CsKCd2Sb2 (space group P-3m1), (11-20) surface, 9.6 Å film; hybrid DFT (HSE06); ionization energy: 4.0 eV
Al2Ga3NP4 (space group Cm), (010)-oriented surface, 7.5 Å thick film; DFT (LDA); ionization energy: 5.7 eV
MoK2O2S2 (space group C2/c), (001)-oriented surface, 12.3 Å thick film; DFT (PBEsol); ionization energy: 5.8 eV
Al5P2As3 (space group C2), (100)-oriented surface, 4.4 Å thick film; hybrid DFT (HSE06); ionization energy: 5.1 eV
scandium silver selenide ScAgSe2 (space group P2_12_12_1), (001)-oriented surface, 13.1 Å thick film; DFT (r2SCAN); ionization energy: 6.1 eV
magnesium thallium chloride MgTl2Cl4 (space group C2/m), (110)-oriented surface, 10.8 Å thick film; DFT (r2SCAN); ionization energy: 6.5 eV
molybdenum telluride MoTe2 (space group P-6m2), atomically thin sheet, 4-layer slab; OFR2; ionization energy: 4.9 eV; vs observed: MoTe2 (P63/mmc): ionisation energy = 4.9 eV ((0001) face, photoemission)
CrSbS3 (space group Pnma), (001)-oriented surface, 18.8 Å thick film; r2SCAN+rVV10; ionization energy: 5.4 eV
BaSI (space group C2/m), (010)-oriented surface, 12.7 Å thick film; WC; ionization energy: 4.3 eV
Ba2SeTe (space group P4/mmm), (110)-oriented surface, 16.9 Å thick film; DFT (PBEsol); ionization energy: 4.4 eV
sodium actinium telluride NaAcTe2 (space group R-3m), (11-20)-oriented surface, 4.7 Å thick film; DFT (PBEsol); ionization energy: 4.9 eV
HgFr2F2Cl2 (space group I4/mmm), (001)-oriented surface, 8.0 Å thick film; r2SCAN+D3(BJ)-ATM; ionization energy: 5.8 eV
lanthanum gold sulfide LaAuS2 (space group C2/m), (010)-oriented surface, 6.9 Å thick film; DFT (PBEsol); ionization energy: 4.8 eV
Ga4N3P, (11-20) slab, around 8 Å in thickness, indices relative to the ordered structure's axes; DFT (r2SCAN); ionization energy: 5.0 eV
lithium calcium arsenide LiCaAs, (001) slab, t ≈ 8 Å, outermost Ca atoms replaced with Sr; PBEsol+D3; ionization energy: 2.2 eV
Al2In3P4As (space group Imm2), (010)-oriented surface, 8.1 Å thick film; HSE12; ionization energy: 5.8 eV